First-principles data

| crystal | space group | system | theory | remark | ⁶⁹Ga A-tensor eigenvalue of least magnitude [MHz] | ⁶⁹Ga A-tensor eigenvalue of intermediate magnitude [MHz] | ⁶⁹Ga principal hyperfine coupling constant (largest in magnitude) [MHz] |
|---|---|---|---|---|---|---|---|
| GaN | - | Fe–Mg defect pair (Fe_Ga–Mg_Ga), charge 0, spin 2, about Cs symmetry, nucleus: Ga with 4 N at 1.94 to 1.99 Å, 3.18 Å from the atom with the most spin, mean of 2 alike | hybrid DFT (HSE06) | the isotropic part lacks core polarization | 10.8 | 11.3 | 13.1 |
| β-Ga2O3 | No. 12 | Sr substituting for Ga (Sr_Ga), charge +2, spin 3/2, on the Ga site with 6 O at a mean 2.00 Å, about Cs symmetry, nucleus: Ga with 4 O at 1.83 to 1.92 Å, 4.67 Å from the atom with the most spin, mean of 2 alike | hybrid DFT (HSE06) | a lower, rearranged state exists; a state with opposed spins is lower; the ground state is unsure; the isotropic part lacks core polarization | -15.4 | -15.9 | -16.3 |
| GaP | - | Ga on the P site (Ga_P), charge 0, spin 1, about C3v symmetry, nucleus: Ga with 4 P at 2.35 to 2.36 Å, 6.05 Å from the atom with the most spin, mean of 3 alike | hybrid DFT (HSE06) | the ground state is unsure; the isotropic part lacks core polarization | 9.56 | 9.72 | 14.9 |
| GaAs | - | Ga–Si defect pair (Ga_As–Si_As), charge 0, spin 1/2, about C1 symmetry, nucleus: Ga with 1 Ga at 2.39 Å and 3 As at 2.43 to 2.49 Å, 2.39 Å from the atom with the most spin | hybrid DFT (HSE06) | sensitive to the k-mesh; rough, as it's sensitive to the k-mesh; the isotropic part lacks core polarization | -67.1 | -68.1 | -70.8 |
| ordered Hf0.5Zr0.5O2 | No. 7 | Ga–Ti defect pair (Ga_Hf–Ti_Hf), polar orthorhombic phase, Hf and Zr in alternate (001) planes, charge 0, spin 1/2, about C1 symmetry, nucleus: Ga with 4 O at 1.90 to 1.97 Å, part of the defect, 2.81 Å from the atom with the most spin | hybrid DFT (HSE06) | a lower, rearranged state exists; the isotropic part lacks core polarization | -8.98 | -10.1 | -10.2 |